Calculated properties

formula  symmetry  method  result  experiment
GaPSe4  P21/c  r²SCAN+rVV10  average QTAIM charge of Ga 1.07 e; average QTAIM charge of P 0.50 e; average QTAIM charge of Se -0.39 e  -
panichiite (ammonium chlorostannate)  -  r²SCAN+rVV10  shear modulus of elasticity 6.9 GPa; modulus of elasticity in tension 18.2 GPa; Poisson's ratio (μ) 0.32; crystal density 2.40 g/cm^3; hydrostatic bulk modulus 17.0 GPa; universal anisotropy index A^U 0.38  shear modulus = 8.5 GPa (292 K, Hill average of single-crystal elastic constants), Young's modulus = 21.2 GPa (292 K, Hill average of single-crystal elastic constants), Poisson's ratio = 0.24 (292 K, Hill average of single-crystal elastic constants), density = 2.4 g/cm³ (cubic, single crystal, 292 K), bulk modulus = 13.6 GPa (single crystal, 292 K, from single-crystal elastic constants)